First-principles data

We ran HSEsol on Fr3HI2 (P-3m1) and found that its effective mass of electrons is 0.41 m_0.

We ran r2SCAN on CaMg2Hg3O6 (C2/m) (remark: doubtful) and found that its effective mass of electrons is 0.51 m_0.

We ran PBEsol on magnesium aluminum niobium oxide (Mg2AlNbO6) (#225) and found that its effective mass of electrons is 0.31 m_0.

We ran r2SCAN on AgGaTe2 (I-42d) (+1.5% biaxial strain in the (001) plane, other dimensions held) and found that its effective mass of electrons is 0.07 m_0.

When yttrium bismuth oxide (YBiO3) (#164) is calculated with r2SCAN, the effective mass of electrons is 0.57 m_0.

We ran TM on FrKAlAgCl6 (F-43m) and found that its effective mass of electrons is 0.33 m_0.

We ran r2SCAN on rubidium mercury selenide (Rb2HgSe2) (#12) (constrained to the Cs2HgSe2 lattice) and found that its effective mass of electrons is 0.38 m_0.

We ran SG4 on zinc telluride (ZnTe) (#181) (ε_biax = -1% in the (10-10) plane) and found that its effective mass of electrons is 0.06 m_0. When unstrained ZnTe (F-43m) is measured, the electron mass is 0.12 m_e (average weighted mass).